Computed values

Compound  Space group  Functional  Remark  Result  experimental value
Sr₄Au₂Bi₅  P2/m, no. 10  r²SCAN+rVV10  -  formation energy -0.71 eV per atom  -
Sc(NH3)3Cl3  P-1  r²SCAN+rVV10 shifted to the HSE06 gap  -  refractive index at 589 nm (at 47° from a) 1.68; refractive index at 589 nm (at 40° from c) 1.69; refractive index at 589 nm (at 28° from b) 1.70  -
CeMgInCl₆  P3̄1c, no. 163  DFT-HSE06  -  calculated least direct gap 4.42 eV  -
AcTeCl  P4/nmm, no. 129  r²SCAN+rVV10  -  volume 30.8 Å³ per atom  -
SrCaNi₃  P3m1, no. 156  r²SCAN+rVV10  -  quadrupole coupling size (Ca) 1.79 MHz; highest NQR line (Ca) 0.383 MHz  -
Mn₂Co₅SiB₂  P4/mbm, no. 127  DFT-r2SCAN  metallic, and in good metals electrons carry most of the heat  bulk over shear modulus 1.78; longitudinal sound speed 7.33 km/s; transverse sound speed 4.15 km/s; mean sound speed 4.62 km/s; Debye temperature 641 K; minimum lattice thermal conductivity 1.9 W/(m K)  -
MgCdSn2P4  I-4  r²SCAN+rVV10  -  field gradient Vzz (Mg) 0.43 ×10²¹ V/m²; field gradient's asymmetry (Mg) 0.00; quadrupole coupling size (Mg) 2.06 MHz; highest NQR line (Mg) 0.618 MHz; field gradient Vzz (Cd) 1.84 ×10²¹ V/m²; field gradient's asymmetry (Cd) 0.00  -
Y₂Zr₃Si₄  P2₁/c, no. 14  DFT-r2SCAN  -  resistivity times mean free path along worst axis 31.5 ×10⁻¹⁶ Ω m²  -
YPb3  Pm-3m  DFT-r2SCAN  -  formation energy -0.37 eV per atom  formation enthalpy -112.1 kJ/mol (direct isoperibol calorimetry)
Na₃AgPu₂S₆  C2/m, no. 12  DFT-r2SCAN  -  electron density of states mass 9.5 m_e; effective density of conduction states at 300 K 7.3e+20 per cm³; distance to the next conduction band of its spin 0.00 eV; distance to the conduction bottom of the other spin 1.36 eV; hole mass 1.6 m_e; hole density of states mass 1.7 m_e  -
C₁₃H₁₁N₃O₂  Cc, no. 9  r²SCAN+rVV10  -  electrons per atom (filled shells, C 2p) 2.8; band centre from the valence band top (filled shells, C 2p) -5.23 eV; electrons per atom (filled shells, H 1s) 0.7; band centre from the valence band top (filled shells, H 1s) -6.41 eV; electrons per atom (filled shells, O 2p) 4.4; band centre from the valence band top (filled shells, O 2p) -4.15 eV  -
α-CsReO₄  -  DFT-r2SCAN  -  volume 21.5 Å³ per atom  -